[r2SCAN] rhombohedral La2OSeF2 (R-3m), at 8 GPa: ΔV/V = -6.746 %
[PBEsol] hexagonal Sc6CuGa2 (P-62m) (remark: doubtful: the average over energy may be far from the value at the Fermi level itself, and can even change the other way): density of electronic states g(E) within roughly 0.2 eV on either side of the Fermi level = 1.538 states/eV per atom
[MS2] PtLi7 (Fm-3m) (remark: doubtful: the k-mesh, or the interpolation on it, may be too coarse): density of electronic states g(E) within roughly 0.2 eV on either side of the Fermi level = 0.347 states/eV per atom
[r2SCAN] tetragonal Y2TaNbSn2 (P-4m2), +1.5% shear strain between [110] and [001]: density of electronic states g(E) within roughly 0.2 eV on either side of the Fermi level = 0.972 states/eV per atom, strain energy = 0.851 meV/atom, stress in shear = 0.764 GPa
[PBEsol] tetragonal HfTiO4 (hafnium titanate) (P-421m): average volume per atom = 11.3 Å³ per atom
[PBEsol] In5AsAlP7 (R3m), -1% biaxial strain in the (0001) plane: average volume per atom = 23.8 Å³ per atom
[HSE06] monoclinic K2TaNbO6 (Cm), -1% uniaxial strain along [001]: me* = 0.47 mₑ
[r²SCAN+SOC] NbSnSe4, nanosheet, +3% biaxial strain in its plane: calculated bandgap = 0.00 eV
[MACE-MPA-0 (machine-learned potential)] Sr3Cr2O8 (R-3m), +0.75% uniaxial strain along [0001]: strain energy = 0.304 meV/atom, tension-positive uniaxial stress = 0.885 GPa
[r2SCAN] monoclinic Rh6PdCu (C2): density of electronic states g(E) within roughly 0.4 eV on either side of the Fermi level = 1.311 states/eV per atom, energy measured from that of the C2/m ordering with an unlike-pair fraction of 50% = -0.508 meV/atom
[r2SCAN] Ge6SSe4Te (Cm): average volume per atom = 24.1 Å³ per atom
[r2SCAN] Ti4Ir2Co4NiPtAl4 (I-42m): magnetic moment per atom = 0.37 μ_B/atom
[vdW-DF2] Ga6AlBN4As4 (P1): calculated bandgap = 0.00 eV
[MACE-MPA-0 (machine-learned potential)] tetragonal MgCo2Pb (P4/mmm): elastic constant C44 = 65.07 GPa, VRH Poisson's ratio = 0.287, speed of sound (longitudinal, polycrystalline) = 4.160 km s⁻¹, speed of sound (shear waves, polycrystal) = 2.273 km s⁻¹, Debye temperature ΘD from the average sound velocity = 303.6 K
[AM05] tetragonal Cu4MnTe4 (I-42m): calculated bandgap = 0.00 eV
[GW (G₀W₀@r²SCAN)] SrAg2Te2 (C2/c): calculated bandgap = 2.04 eV
[EV93] HfZr3S4Se4 (P3m1): calculated bandgap = 0.82 eV
[PBEsol] Ca3TaTi2O9 (P-3m1): average volume per atom = 11.8 Å³ per atom
[BEEF-vdW] tetragonal HgSc2Zr (P4/mmm): average volume per atom = 23.0 Å³ per atom
[PBEsol] Ni2CoAl3 (P3m1): magnetic moment per atom = 0.24 μ_B/atom
[PBEsol] Sc2FeIr (P4/mmm): formation energy = -0.55 eV/atom
[HSE06] Sr2Bi2O2Se3 (C2/m): volumetric mass density = 6.413 g/cc, mean nearest-neighbour (NN) spacing = 2.444 angstrom, lattice parameter a = 13.60 angstrom, unit-cell edge length b = 4.093 angstrom, c-axis length = 9.621 angstrom, β (conventional cell) = 123.5 °
[HSE06] triclinic CsRbCd2SbAs (P1): average volume per atom = 33.8 Å³ per atom
[MS2] hexagonal KNbS2 (P-6m2): calculated bandgap = 0.99 eV